Simulation summary

When Ag3PdNi (P2/m, no. 10) is calculated with HSE06, the near-Fermi-level density of states (DOS, window half-width ≈ 0.2 eV) is 0.252 states/eV per atom and the highest spin moment of any atom is 1.037 μ_B.

We ran revTPSS on chromium monocarbide (Fm-3m, no. 225) (+1.6% equibiaxial strain in (110), other strain components zero) and found that its near-Fermi-level density of states (DOS, window half-width ≈ 0.2 eV) is 0.735 states/eV per atom, its average Fermi velocity is 2.387 10⁵ m/s, its spin polarization near the Fermi level is 65.92 % and its highest spin moment of any atom is 1.923 μ_B.

We ran LDA (VWN) on YPdAg4 (R3m) and found that its near-Fermi-level density of states (DOS, window half-width ≈ 0.2 eV) is 0.540 states/eV per atom.

When ScAuZn2 (Fm-3m, no. 225) is calculated with r²SCAN, the near-Fermi-level density of states (DOS, window half-width ≈ 0.2 eV) is 0.278 states/eV per atom, the average Fermi velocity is 6.940 10⁵ m/s, the Drude plasma energy ħω_p averaged over directions is 4.738 eV and the ρ0λ averaged over transport directions is 15.67 10⁻¹⁶ Ω m².

We ran r²SCAN on Au6LiAg (Cmmm, no. 65) (-0.75% uniaxial strain parallel to [010]) and found that its near-Fermi-level density of states (DOS, window half-width ≈ 0.2 eV) is 0.278 states/eV per atom, its total energy per atom referenced to zero strain is 0.130 meV/atom and its σ_uniaxial (tensile > 0) is -0.380 GPa.

When BaSrPd2Zn2 (P-3m1) is calculated with LDA (remark: doubtful), the near-Fermi-level density of states (DOS, window half-width ≈ 0.2 eV) is 0.472 states/eV per atom.

When BaIrSiO6 (P312) is calculated with r²SCAN, the near-Fermi-level density of states (DOS, window half-width ≈ 0.2 eV) is 0.197 states/eV per atom, the spin polarization near the Fermi level is 64.06 % and the highest spin moment of any atom is 1.266 μ_B.

When AlB2-type TiB2 (P6/mmm) (-1.5% uniaxial strain along [11-20]) is calculated with r²SCAN, the near-Fermi-level density of states (DOS, window half-width ≈ 0.2 eV) is 0.130 states/eV per atom, the total energy per atom referenced to zero strain is 4.019 meV/atom and the σ_uniaxial (tensile > 0) is -10.18 GPa.

When Nb6NiGa (Pm-3) is calculated with BLYP, the near-Fermi-level density of states (DOS, window half-width ≈ 0.2 eV) is 1.437 states/eV per atom.

We ran r2SCAN+D3(BJ)+SOC on NbNS (Immm, no. 71) and found that its near-Fermi-level density of states (DOS, window half-width ≈ 0.2 eV) is 0.248 states/eV per atom.

When Pt5Li (C2/m, no. 12) is calculated with PBEsol, the near-Fermi-level density of states (DOS, window half-width ≈ 0.2 eV) is 0.905 states/eV per atom, the arithmetic mean of the Voigt and Reuss shear moduli is 92.50 GPa, the polycrystalline Young's modulus (Hill) is 244.4 GPa, the polycrystalline Poisson's ratio ν (Hill average) is 0.321, the longitudinal wave velocity of the polycrystalline aggregate is 4.326 km/s and the aggregate shear-wave velocity VS is 2.219 km/s.

When YScCTe (P-6m2) (on the lattice of YScCSe) is calculated with PBEsol, the near-Fermi-level density of states (DOS, window half-width ≈ 0.2 eV) is 0.204 states/eV per atom.

When Y3Ag2Al (P4/mmm, no. 123) is calculated with PBEsol, the near-Fermi-level density of states (DOS, window half-width ≈ 0.2 eV) is 0.627 states/eV per atom, the arithmetic mean of the Voigt and Reuss shear moduli is 32.46 GPa, the polycrystalline Young's modulus (Hill) is 84.78 GPa, the elastic stiffness coefficient c11 is 99.33 GPa, the elastic stiffness coefficient c12 is 57.02 GPa and the elastic stiffness coefficient c13 is 60.46 GPa.

When Sc3NiIn2 (P4/mmm, no. 123) is calculated with r2SCAN+rVV10, the near-Fermi-level density of states (DOS, window half-width ≈ 0.2 eV) is 0.521 states/eV per atom, the spin polarization near the Fermi level is 11.75 % and the highest spin moment of any atom is 0.413 μ_B.

When TiV2Sb (Ama2, no. 40) (with the lattice vectors of TiNb2Sb) is calculated with PBEsol, the near-Fermi-level density of states (DOS, window half-width ≈ 0.2 eV) is 1.543 states/eV per atom.

When NiAgIn (Imma) is calculated with PBEsol, the near-Fermi-level density of states (DOS, window half-width ≈ 0.2 eV) is 0.458 states/eV per atom, the arithmetic mean of the Voigt and Reuss shear moduli is 43.79 GPa, the polycrystalline Young's modulus (Hill) is 115.0 GPa, the Drude plasma energy ħω_p averaged over directions is 3.378 eV, the ρ0λ averaged over transport directions is 20.91 10⁻¹⁶ Ω m² and the polycrystalline Poisson's ratio ν (Hill average) is 0.314.